{"formula": "AlN(10-10) with one OH on each surface Al atom and one H on each surface N atom", "case": "Al atom (bonded to 3 Cl, and to O of the surface) of intact adsorbed AlCl3, at a coverage of 1.08/nm²", "xc": "HSE06 ΔSCF on r2SCAN+rVV10 geometries", "remark": "its lab check passed, but had no case like this; the surface is metastable, as it has a lower form; its calibration, in a metal, may not carry over; a bond of the surface opens", "core-level Al 2p3/2 binding energy (from the vacuum level of the adsorbate-free surface, calibrated to one measured line) [eV]": 78.95}
{"formula": "bare amorphous Al2O3", "case": "surface Al atom (bonded to 4 O, and to Cl of the adsorbate; 1.0 Å below the adsorbate-free surface's top heavy atom) beside reacted BCl3 (split into BCl2 (on Al and O) and Cl (on Al)), coverage 0.90 per nm²", "xc": "r2SCAN ΔSCF on r2SCAN+rVV10 geometries", "remark": "its lab check passed, but had no case like this; one small patch, and a learned potential made the glass; its calibration, in a metal, may not carry over; other products may be lower", "core-level Al 2p3/2 binding energy (from the vacuum level of the adsorbate-free surface, calibrated to one measured line) [eV]": 80.61}